First-principles data

1. orthorhombic Cs2HgClBr3 (space group #71), point defect V_Cs^{0}, 35-atom cell, μi = μi(pure element): PET-OMAD-S (machine-learned potential) E_form 3.8 eV
2. ZrSnS4, point defect V_Zr^{0} in a sheet, 36-atom cell, μi = μi(pure element): DFT (PBEsol) E_form 6.5 eV
3. Sr2Pd3AlSi4 (space group P-4m2), neutral Si-on-Pd antisite (5-fold site), 30-atom cell, from the pure elements: hybrid DFT (HSE06) (remark: doubtful: it includes the strain energy of another functional's geometry) E_form 1.1 eV
4. Sr2In2Bi2As (space group C2/m), neutral As vacancy, 28-atom cell, from the pure elements: PET-MAD-S 1.6 (machine-learned potential) E_form 1.9 eV
5. cubic Sc3ZrO (space group #221), point defect Sc_i^{0}, 35-atom cell, μi = μi(pure element): mBEEF (remark: doubtful: it includes the strain energy of another functional's geometry) E_form 3.8 eV
6. rhombohedral LaRh6Se8 (space group #148), point defect Se_Rh^{0}, 30-atom cell, μi = μi(pure element): r2SCAN-L (remark: doubtful: it includes the strain energy of another functional's geometry) E_form 1.6 eV
7. monoclinic V5Se2S2 (space group #12), point defect S_Se^{0}, 27-atom cell, μi = μi(pure element): DFT (LDA) (remark: doubtful: it includes the strain energy of another functional's geometry) E_form -0.7 eV
8. rhombohedral Ca2RhAl3 (space group #166), point defect V_Rh^{0}, 24-atom cell, μi = μi(pure element): DFT (r2SCAN) E_form 2.5 eV
9. monoclinic Hg3Zn3Se2Te4 (space group #8), point defect V_Se^{0} (site 1 of 2), 36-atom cell, μi = μi(pure element): DFT (PBEsol) E_form 1.8 eV
10. Mg2YPd5 (space group I4/mmm), neutral Pd vacancy (next to 4 Mg, 6 Pd and 2 Y), 32-atom cell, from the pure elements: PET-OMat-S (machine-learned potential) E_form 1.6 eV
11. rhombohedral KNaSn2Cl6 (space group #146), point defect K_Sn^{0} (6-fold site), 30-atom cell, μi = μi(pure element): DFT (LDA) (remark: doubtful: it includes the strain energy of another functional's geometry) E_form -1.7 eV
12. triclinic NbNi2Te2Se (space group #2), point defect Ni_Se^{0}, 36-atom cell, μi = μi(pure element): rVV10 E_form 2.6 eV